DFT results

Crystal  Symmetry  Functional  Mean interband ε″ (800–2500 nm)
Sn4Zn3AuBa2  P-4m2  r2SCAN  27
CrPd5Au2  I4/mmm  r2SCAN  38
Sr2MgIr4Ga3  P-4m2  r2SCAN  34
Zr2Rh  I4/mmm  r2SCAN  42
Mg5ScLa6  Cmmm  r2SCAN  37
CuPt2Ge  P4/mmm  r2SCAN  16
Cu2AuGeSe4  I-42m  r2SCAN  7.8
MoSc3C3  Cmcm  r2SCAN  16
GaNiV2  P4/mmm  r2SCAN  29
Ni2RhZnC  P4/mmm  r2SCAN  33
BiCu4Sr2As3  P-4m2  r2SCAN  16
Co6RhIr  P-6m2  r2SCAN  39
SnCuZr  Pnma  r2SCAN  25
Mg5NiPd2In2  P4/mbm  r2SCAN  57
Nb2GaN  P63/mmc  r2SCAN  27
ScTaB4  P6/mmm  r2SCAN  27